[transition-state theory on ωB97M-V//r²SCAN+rVV10 with a CCSD(T) cluster correction] dimerized Si(100)-(2×1), θ(H) = 1 ML, one H on every dimer atom, reaction Si-H* + AlMe3 → Si-AlMe2* + CH4 (ligand exchange on a hydrogen-ended surface), 1.18 nm² cell (remark: not checked against measurements): common logarithm of the rate constant in s⁻¹ for the adsorbed reactant to cross the barrier at 300 °C = 1.7, common logarithm of the rate constant in s⁻¹ for the adsorbed reactant to cross the barrier at 400 °C = 3.3